Calculated properties

Compound  System  Theory  Remark  Result
α-cristobalite SiO2(101) with 4.9 Si-CH3 per nm²  etch step (*O)3Si(CH3) + H2O(g) → (*O)2Si(CH3)(OH) + *OH (H2O breaking the Si-O back bond), A_cell = 1.63 nm²  HSE06-D3(BJ)//r²SCAN+rVV10  not checked against measurements  energy change on adsorption of the intact reactant (negative if bound) -0.32 eV; reaction energy from separated reactants to product 1.08 eV; ΔE_rxn (separated reactants → product, best site found) 0.03 eV
Cl-covered Si(001)-2×1 with rebonded SB steps  reaction H(g) + Cl* → HCl(g) (abstraction by a radical) at a surface Si atom that is rebonded to a step, 4.73 nm² cell  rev-vdW-DF2//r²SCAN+rVV10  not checked against measurements  energy of adsorption before reaction, with negative values for bound states -0.06 eV; reaction energy ΔE, separated reactants → separated products -0.49 eV; energy change from separated reactants to products still adsorbed on the surface -0.63 eV; desorption energy of the gaseous product 0.14 eV